First-principles data

crystal; symmetry; case; method; remark; electron effective mass m* [m_0]
Cs2SnCl5Br; I4mm; -; r2SCAN; -; 0.57
C11H13ClN2O; P-1; +0.5% uniaxial strain along [100]; rVV10; doubtful; 5.19
AlPGeS; P3m1; on the lattice of AlPSiS; rSCAN; -; 0.50
BaSbH; P1; -3% biaxial strain in the (010) plane; PBEsol; doubtful: the gap is so narrow that the bands may be inverted; 0.15
InSbS3Se; P1; -; LDA; -; 0.34
CdZn5Se4Te2; P31m; +1.6% biaxial strain in the (0001) plane; GLLB-SC; -; 0.11
Lu2YAlO6; R-3; -; MS2; -; 0.44
K3Rb3H4F2; C2; -; BLYP+D3; -; 0.63
Ca3V2O8; C2/m; -1.5% uniaxial strain along [010]; PBEsol; -; 1.89
Ba2BiAsO6; Fm-3m; -; LDA (VWN); -; 0.30
NaGaO2; R-3m; on the lattice of AgGaO2; HSE06; -; 0.33
Zn2HfSe4; I-42m; -; MS1; -; 0.42
hemusite (Cu6SnMoS8); -; -; HSE06; -; 1.97
Ga2Al3As4Sb; Imm2; -; r2SCAN; doubtful; 0.12
CsBe4As3; P4/mmm; +3% uniaxial strain along [001]; r2SCAN; -; 0.37
cubic CaSiO3 perovskite; -; -2.25% biaxial strain in the (001) plane; LDA; -; 0.41